First-principles data

ordered GaTe<sub>0.5</sub>Se<sub>0.5</sub> (P2/m)
functional: SCAN+rVV10
formation enthalpy: -0.4 eV/atom

SnInCu<sub>2</sub> (Pmmn)
functional: SevenNet-0 (machine-learned potential)
formation enthalpy: 0.0 eV/atom